DFT results

FrAu2CuS2 [C2/m]; PBEsol; energy of formation: -0.46 eV/atom
rhombohedral GaAu₂Sb [No. 166]; PET-OMAD-S (machine-learned potential) (remark: doubtful: it relaxed to a cell whose proportions differ from the given one's by over 8%); energy of formation: -0.07 eV/atom
InGa4As5 [I-4m2]; PBEsol; energy of formation: -0.28 eV/atom
tetragonal BaSr₂Ca₃ [No. 123]; HSE12s; calculated band gap: 0.00 eV
tetragonal Ga₂AsBi [No. 122]; r2SCAN; volume: 27.0 Å³/atom
orthorhombic ScCoC₂ [No. 38]; PET-OMAD-S (machine-learned potential); lowest optical phonon at the zone centre (negative if imaginary): 228.0 cm⁻¹
Sn3SeS2 [C2/m]; HISS; volume: 25.1 Å³/atom
trigonal BaIrSnO₆ [No. 149]; rev-vdW-DF2 (remark: not the ground state); net moment: 0.31 μB/atom
FeAuNi [I4mm]; PBEsol; net moment: 1.12 μB/atom
orthorhombic SrTlAlTeSe₃ [No. 39]; PBEsol (remark: without LO-TO splitting); top optical phonon: 355 cm-1
trigonal BaCaAu₂Ag₂ [No. 164]; PBEsol; volume: 24.7 Å³/atom
triclinic InGa₂P₂As [No. 1]; HSE06; energy of formation: -0.43 eV/atom
rhombohedral Al₄PAs₂Sb [No. 160]; LDA (remark: doubtful: it includes the strain energy of another functional's geometry); energy of formation: -0.40 eV/atom
Mg2SeTe [R-3m]; SOGGA11; lowest optical phonon at the zone centre (negative if imaginary): 88.64 cm⁻¹; mean electronic relative permittivity: 7.263; long-wavelength refractive index (mean over directions): 2.695
monoclinic AgCoSeS [No. 8]; MACE-MPA-0+D3(BJ) (machine-learned potential) (remark: doubtful: the cell and its end members may not have kept one structure); energy of mixing from AgCoS2 and AgCoSe2 in the R-3m structure: 2.721 meV/atom
rhombohedral VB₂ [No. 166]; HSE06; density of states within about 0.2 eV of the Fermi level: 0.136 states/eV per atom